At the scalar-relativistic r2SCAN level, the Na–Cs pair (neutral atoms, isolated) (ΔE = E_pair − ΣE_atom, lowest electronic state identified) (remark: not checked against measurements) shows a two-body interaction energy at 2 Å separation of 4.415 eV, a two-body interaction energy at 2.2 Å separation of 2.446 eV, a two-body interaction energy at 2.4 Å separation of 1.359 eV, a two-body interaction energy at 2.6 Å separation of 0.707 eV, a two-body interaction energy at 2.8 Å separation of 0.282 eV and a two-body interaction energy at 3 Å separation of -0.010 eV.

According to B3LYP-D4/C-PCM with no outer waters, aqueous [Zn(C2H2N3)(H2O)5]⁺ (octahedral, singlet, ligand bound by 1 ring N; ligand, in any protonation state: 1,2,3-triazole) has a bond distance between the zinc centre and the N donor in the ligand ring of 2.046 angstrom, a shortest bond distance between zinc and an aqua ligand of 2.106 angstrom and a longest Zn–water bond distance of 2.185 angstrom.

At the PBEsol ΔSCF on r2SCAN+rVV10 geometries level, a C atom (in C2H6In; bonded to 3 H and In; one of 2 alike) of reacted InMe3 (split into C2H6FIn (with F from the slab, with no bond to the surface) and CH3 (on Si)) on Si(100)-(2×1), with one F on each dimer atom (coverage 0.85 per nm²) (remark: not checked against measurements; other products may be lower) shows a ΔEB(C 1s) relative to gas-phase TMIn (C bound to 3 H and In) of 0.35 eV.

According to RPBE//rev-vdW-DF2, the reaction Ti(N(CH3)2)2Cl2(g) + 11/6 [AlCl3]2(g) + 9/2 H2(g) → Al3Ti(s) + 2/3 AlCl3(g) + 2 CH3NCH2(g) + 11 HCl(g) (remark: this method missed its lab check, putting depositions too far uphill) has a reaction energy from total electronic energies of 14.38 eV, a Gibbs free energy of reaction at 200 °C and 1 bar partial pressure of each gas of 9.64 eV, a Gibbs free energy of reaction at 300 °C and 1 bar partial pressure of each gas of 8.74 eV and a Gibbs free energy of reaction at 400 °C and 1 bar partial pressure of each gas of 7.85 eV.

At the LAK ΔSCF on r2SCAN geometries level, a Ga atom (with a share of the trapped electrons; neighbours O at 1.83, 1.90 and 1.99 Å; nearest metal In at 2.57 Å; 2.92 Å from the defect) at interstitial H (charge -1; as a hydroxyl; nearest metals Zn at 2.4 Å, Zn at 2.5 Å, Zn at 2.8 Å, In at 2.9 Å and Ga at 2.9 Å) in amorphous multicomponent oxide with In, Ga and Zn cations in a mole ratio of 1:3:2 (remark: not checked against measurements; a learned potential made the glass; metals trap two of the electrons, and in HSE06 such forms are almost never as stable as charge +1; without the cell's charged background, about 0.2 eV higher per unit of positive charge) shows an EB(Ga 2p) − ⟨EB(Ga 2p, defect-free film)⟩ of -0.57 eV.

According to r2SCAN, CaSn (Cmcm) (r²SCAN meta-GGA geometry, axes labelled b, a, c from longest to shortest) has a ballistic conductance per unit area across the (111) plane of 0.260 ×10¹⁵ S/m².

At the transition-state theory on rev-vdW-DF2//r2SCAN+rVV10 level, the etch step (*O)3Si(CH3) + HCl(g) → (*O)3SiCl + CH4(g) (HCl replacing CH3) on α-cristobalite SiO2(101) with 4.9 Si-CH3 per nm² (1.63 nm² cell) (remark: r2SCAN+rVV10 missed its lab check on barriers) shows a base-10 logarithm of the reaction rate in s⁻¹ per unoccupied site, starting from the gaseous reactant at 1 Torr and 25 °C of -25.6, a base-10 logarithm of the reaction rate in s⁻¹ per unoccupied site, starting from the gaseous reactant at 1 Torr and 250 °C of -13.5, a base-10 logarithm of the reaction rate in s⁻¹ per unoccupied site, starting from the gaseous reactant at 1 Torr and 600 °C of -6.9, a log base 10 of the per-second reaction rate constant of the adsorbed species at 25 °C of -20.8, a log base 10 of the per-second reaction rate constant of the adsorbed species at 250 °C of -6.7 and a log base 10 of the per-second reaction rate constant of the adsorbed species at 600 °C of 0.8.

At the ωB97X-D3(BJ) level, gaseous Pt(PF3)4 (name: tetrakis(trifluorophosphine)platinum) shows a zero-point energy of 1.169 eV.

According to PBEsol with spin–orbit coupling + Landauer transport, the Σ21 (111) twist grain boundary in fcc Au (remark: the same calculation in r2SCAN missed its lab check) has an ASR (area-specific resistance) of 0.165 fΩ m², a 1 − T̄ (T̄ = mean electron transmission probability) of 12.2 % and a Landauer–Büttiker conductance per unit area of 0.7357 ×10¹⁵ S/m².

At the r2SCAN + a Boltzmann size-effect model level, NiAs-type NiBi (P63/mmc) ((10-11) top surface, current along [-12-10], single crystal with fully diffuse surfaces) (remark: not checked against measurements; its bulk resistivity comes from a calculation that missed its lab check) shows a ρ_film (5 nm, 295 K) of 18.4 uOhm cm, a ρ_film (10 nm, 295 K) of 13.8 uOhm cm and a ρ_film (20 nm, 295 K) of 11.5 uOhm cm.

At the scalar-relativistic r2SCAN level, the B–Sr pair (neutral atoms, isolated) (lowest electronic state found, unrestricted calculation) shows a ⟨S²⟩ at 0.125 Å of 0.75, a ⟨S²⟩ at 0.15 Å of 0.75, a ⟨S²⟩ at 0.2 Å of 0.75, a ⟨S²⟩ at 0.25 Å of 0.75, a ⟨S²⟩ at 0.3 Å of 0.75 and a ⟨S²⟩ at 0.35 Å of 0.75.

At the rev-vdW-DF2 level, an adlayer of Cp on Al/Rh-terminated RhAl(110) (1.01 nm² cell) (remark: at best metastable in rev-vdW-DF2; a forced packing, past saturation; lies above a mixture of thinner and denser layers in rev-vdW-DF2) shows a Φ at 4.9 adsorbates per nm² of 4.51 eV and an average QTAIM (Bader) charge per adsorbate at 4.9 nm⁻² of -0.44 e.